First-principles data

When the aqueous cleavage of the Si-Si bond of SiH(SiH3)(OH)-SiH3 (a cluster model of silicon) by acid hydrolysis with H3O⁺ (3 further explicit waters, etchant at 1 mol/L, associative path) is calculated with ωB97M-V/C-PCM//B3LYP-D4 (remark: this method missed its lab check; the change with temperature is unreliable; probably too high, as the hydronium must stay beside the bond), the log10(k$_{Eyring}$/s⁻¹) per bond at 80 °C with 1 mol/L etchant is -14.2 and the log10(k$_{Eyring}$/s⁻¹) per bond at 160 °C with 1 mol/L etchant is -11.2.

When the aqueous cleavage of the Si-O bond of Si(OH)2-O in the ring Si(OH)2O(Si(OH)2O) (a cluster model of strained SiO2) by HF2⁻ (3 further explicit waters, etchant at 1 mol/L, associative path) is calculated with r²SCAN-D4/SMD//B3LYP-D4 (remark: this method missed its lab check; the change with temperature is unreliable), the log10(k$_{Eyring}$/s⁻¹) per bond at 80 °C with 1 mol/L etchant is 10.0.

We ran r²SCAN-D4/SMD//B3LYP-D4 on the aqueous cleavage of the Si-O bond of Si(OSi(OH)3)F2-OSi(OH)3 (a cluster model of SiO2) by water (3 further explicit waters, in pure water, associative path) (remark: this method missed its lab check; the change with temperature is unreliable) and found that its log10 of the reaction rate per bond in 1/s from the Eyring equation for pure water at 80 °C is 7.2 and its log10 of the reaction rate per bond in 1/s from the Eyring equation for pure water at 160 °C is 6.5.

We ran PBE0-D3(BJ)/SMD//B3LYP-D4 on the aqueous cleavage of the Ge-Ge bond of Ge(GeH3)F2-GeH3 (a cluster model of germanium) by water (3 further explicit waters, in pure water, direct path with no adduct) (remark: this method missed its lab check; the change with temperature is unreliable; ωB97M-V's barriers for Ge and SiGe are far above those from measured etch rates) and found that its log10 of the reaction rate per bond in 1/s from the Eyring equation for pure water at 80 °C is -9.3 and its log10 of the reaction rate per bond in 1/s from the Eyring equation for pure water at 160 °C is -6.7.

When Si–N bond cleavage in the silicon nitride cluster model Si(NH$_{2}$)$_{3}$-NHSiH$_{3}$ by HF with H$_{3}$PO$_{4}$ in aqueous solution (3 further explicit waters, etchant at 1 mol/L, its parts already together, associative path) is calculated with LC-ωPBE-D3(BJ)/SMD//B3LYP-D4 (remark: this method missed its lab check; the change with temperature is unreliable; probably overstates the barrier, as another protonated group would leave first; ωB97M-V's Si-N barriers are far below those from measured etch rates), the log₁₀(k$_{TST}$/s⁻¹) per bond (80 °C, [preassociated etchant] = 1 M) is -1.9 and the log₁₀(k$_{TST}$/s⁻¹) per bond (160 °C, [preassociated etchant] = 1 M) is 1.0.

When hydrolysis of the Zr–N bond by liquid water in the Zr(OH)$_{3}$-NH$_{2}$ cluster model of an oxidized zirconium nitride surface (3 further explicit waters, in pure water, hydrolysis) is calculated with PBE0-D3(BJ)/SMD//B3LYP-D4 (remark: this method missed its lab check; the change with temperature is unreliable; the metal has fewer neighbors than in many solids, so may react far more easily than its film; the metal may hold too few waters; ωB97M-V's barriers on metals are below measured ones), the log10 of the reaction rate per bond in 1/s from the Eyring equation for pure water at 80 °C is 6.4 and the log10 of the reaction rate per bond in 1/s from the Eyring equation for pure water at 160 °C is 7.6.

When the aqueous cleavage of the B-N bond of B(NH2)(OH)-NHB(NH2)2 (a cluster model of boron nitride) by F⁻ (3 further explicit waters, etchant at 1 mol/L, associative path) is calculated with DLPNO-CCSD(T)/CBS//B3LYP-D4 plus ωB97M-V/SMD solvation (remark: this method missed its lab check; the change with temperature is unreliable), the log10(k$_{Eyring}$/s⁻¹) per bond at 80 °C with 1 mol/L etchant is -3.6.

When aqueous Si–Si hydrolysis of the silicon model cluster Si(OH)$_{3}$–SiH$_{3}$ (6 further explicit waters, in pure water, associative path) is calculated with LC-ωPBE-D3(BJ)/SMD//B3LYP-D4 (remark: this method missed its lab check; the change with temperature is unreliable), the log10 of the reaction rate per bond in 1/s from the Eyring equation for pure water at 80 °C is -3.5 and the log10 of the reaction rate per bond in 1/s from the Eyring equation for pure water at 160 °C is -2.2.

When aqueous-phase scission of the silicon–oxygen bond in Si(OH)$_{3}$-OSi(OH)$_{3}$ (a molecular model for SiO$_{2}$) by the HF$_{2}$⁻ ion (1 further explicit water, etchant at 1 mol/L, associative path) is calculated with LC-ωPBE-D3(BJ)/SMD//B3LYP-D4 (remark: this method missed its lab check; the change with temperature is unreliable; with so few waters the separated reactants lie too high, so the etchant seems too reactive), the log10(k$_{Eyring}$/s⁻¹) per bond at 80 °C with 1 mol/L etchant is 5.8.

We ran ωB97M-V/C-PCM//B3LYP-D4 on aqueous-phase scission of the silicon–oxygen bond in Si(OSiH$_{3}$)$_{2}$(OCH$_{3}$)-OSiH$_{3}$ (a molecular model for SiO$_{2}$) by the OH⁻ ion (3 further explicit waters, etchant at 1 mol/L, associative path) (remark: this method missed its lab check; the change with temperature is unreliable) and found that its log10(k$_{Eyring}$/s⁻¹) per bond at 80 °C with 1 mol/L etchant is 3.5.

We ran LC-ωPBE-D3(BJ)/SMD//B3LYP-D4 on the aqueous cleavage of the Si-O bond of Si(CH3)3-OSi(OH)3 (a cluster model of a silylated oxide or low-k film) by NH2OH (by its O) (3 further explicit waters, etchant at 1 mol/L, direct path with no adduct) (remark: this method missed its lab check; the change with temperature is unreliable; a lower path may exist) and found that its log10(k$_{Eyring}$/s⁻¹) per bond at 80 °C with 1 mol/L etchant is -6.4.

When the reaction of H$_{3}$PO$_{4}$ with GaF$_{2}$(H$_{2}$O)–OGa(OH)$_{2}$(H$_{2}$O) (model compound for Ga$_{2}$O$_{3}$) that cleaves the Ga–O linkage in aqueous solution (3 further explicit waters, etchant at 1 mol/L, a path on which the metal first binds the new group) is calculated with ωB97M-V/C-PCM//B3LYP-D4 (remark: this method missed its lab check; the change with temperature is unreliable; the metal has fewer neighbors than in many solids, so may react far more easily than its film; the metal may hold too few waters; ωB97M-V's barriers on metals are below measured ones; forms with a further bridge, which can be much lower, were left out), the log10(k$_{Eyring}$/s⁻¹) per bond at 80 °C with 1 mol/L etchant is 4.8 and the log10(k$_{Eyring}$/s⁻¹) per bond at 160 °C with 1 mol/L etchant is 6.2.

When the aqueous cleavage of the Si-Si bond of Si(OH)F-Si on an edge of a ten-atom cage cut from silicon and capped with H, as on a (100) face (a cluster model of silicon) by water (3 further explicit waters, in pure water, direct path with no adduct) is calculated with PBE0-D3(BJ)/SMD//B3LYP-D4 (remark: this method missed its lab check; the change with temperature is unreliable), the log10 of the reaction rate per bond in 1/s from the Eyring equation for pure water at 80 °C is 0.7 and the log10 of the reaction rate per bond in 1/s from the Eyring equation for pure water at 160 °C is 1.3.

We ran PBE0-D3(BJ)/SMD//B3LYP-D4 on Ge–Si oxidation by H$_{2}$O$_{2}$(aq) in SiGe modeled as the GeF$_{3}$-SiH$_{3}$ cluster (3 further explicit waters, etchant at 1 mol/L, multistep oxidation) (remark: this method missed its lab check; the change with temperature is unreliable; another path, with a much lower barrier, may be taken instead; ωB97M-V's barriers for Ge and SiGe are far above those from measured etch rates) and found that its log10(k$_{Eyring}$/s⁻¹) per bond at 80 °C with 1 mol/L etchant is 6.5.

We ran ωB97M-V/C-PCM//B3LYP-D4 on the aqueous oxidation of the Si-Si bond of SiH(OH)-SiH2 in the ring SiH(OH)(SiH2)3 (a cluster model of amorphous silicon) by peracetic acid (3 further explicit waters, etchant at 1 mol/L, multistep oxidation) (remark: this method missed its lab check; the change with temperature is unreliable) and found that its log10(k$_{Eyring}$/s⁻¹) per bond at 80 °C with 1 mol/L etchant is -0.4.

When the reaction of HCl with Si(OH)F$_{2}$–OSiH$_{3}$ (model compound for SiO$_{2}$) that cleaves the Si–O linkage in aqueous solution (3 further explicit waters, etchant at 1 mol/L, its parts already together, associative path) is calculated with DLPNO-CCSD(T)/CBS//B3LYP-D4 plus ωB97M-V/SMD solvation (remark: this method missed its lab check; the change with temperature is unreliable), the log₁₀(k$_{TST}$/s⁻¹) per bond (80 °C, [preassociated etchant] = 1 M) is -0.9.